Within r2SCAN, Ag2Sn3PbAs6 (space group P1) is found to have a volume per atom of 28.3 Å3/atom.
Within r2SCAN, RhAsS (space group Pmn2$_{1}$, No. 31) is found to have a length of lattice vector a of 3.661 Å, a b-axis length of 4.741 Å, a lattice constant c of 5.815 Å, a calculated density of 6.906 g/cm^3 and a mean NN distance of 2.338 Å. Experimentally, RhAsS (pyrite type, Pa-3) has a density of 7.22 g/cm³ (298 K, X-ray density).
Within r2SCAN, Hg$_{2}$ZnCd$_{3}$O$_{6}$ (space group C2/c, No. 15) (remark: doubtful) is found to have a hole effective mass (harmonic mean over directions) of 1.045 m0.
Within SevenNet-0 (machine-learned potential), Cd$_{5}$S$_{3}$Se$_{2}$ (space group Cm, No. 8) is found to have a volume per atom of 27.7 Å3/atom.
Within LDA, GaAuSTe (space group P3m1, No. 156) (on the lattice of InGaSTe) is found to have a density of states N(E) averaged over approximately E$_{F}$ ± 0.2 eV of 0.392 states/eV per atom.
AlIn$_{7}$As$_{8}$ (space group Pmmm, No. 47) was studied in PBEsol, where its calculated density equals 6.710 g/cm^3, its mean NN distance equals 2.776 Å, its length of lattice vector a equals 3.875 Å, its b-axis length equals 5.642 Å, its lattice constant c equals 16.18 Å and its As-site bond length averaged over the 8 nearest neighbours equals 3.067 Å.
Within PBE0, La8As4Sb3P (space group I4/mmm) (+3% uniaxial strain along [001]) is found to have a calculated E$_{g}$ of 0.43 eV.
Within r2SCAN, W$_{4}$CrSc (space group Cm, No. 8) (at 1.5 GPa) is found to have a density of states N(E) averaged over approximately E$_{F}$ ± 0.2 eV of 0.680 states/eV per atom.
Within PBEsol, Zn$_{3}$Pt$_{4}$Mg (space group I4/mmm, No. 139) is found to have an incompressibility of 185 GPa.
LiBiBaSSe$_{2}$ (space group Cmcm, No. 63) was studied in r2SCAN, where its hole effective mass (harmonic mean over directions) equals 0.382 m0.
Co$_{6}$CrY (space group P4/mmm, No. 123) was studied in LDA, where its net spin moment equals 0.06 μB per atom.
Within optB88-vdW+U, T′-lanthanum cuprate (space group I4/mmm, No. 139) (-0.8% biaxial strain in the (100) plane) is found to have a density of states N(E) averaged over approximately E$_{F}$ ± 0.2 eV of 0.242 states/eV per atom.
Within PBEsol, MgLaZn2In (space group F222) (F222 order) is found to have a density of states N(E) averaged over approximately E$_{F}$ ± 0.4 eV of 0.560 states/eV per atom and a ΔE relative to the I$\bar{4}$m2 configuration of 12.55 meV per atom.
LiCo2IO6 (space group R3) (-0.75% biaxial strain in the (10-10) plane) was studied in HSE06 (remark: doubtful: the k-points may have missed a band edge, or a crossing of bands), where its calculated E$_{g}$ equals 2.15 eV.
Within r2SCAN, chalcopyrite CuGaSe2 (space group I-42d) (+1.6% biaxial strain in the (110) plane, other dimensions held) is found to have a calculated E$_{g}$ of 0.43 eV. In the lab, unstrained CuGaSe2 (chalcopyrite, I-42d) shows a band gap of 1.63 eV (298 K).
Within PBEsol, AuNa$_{2}$K$_{3}$O$_{2}$Te (space group P$\bar{4}$m2, No. 115) (+2% biaxial strain in the (001) plane, other dimensions held) (remark: doubtful) is found to have an electron band mass of 1.12 m0.